Simulation summary

1. tetragonal LaOCl [No. 129]: DFT (r2SCAN) high-frequency relative permittivity 4.06
2. Sb3AsO6 [No. 1]: rev-vdW-DF2 ΔE_f -1.35 eV/atom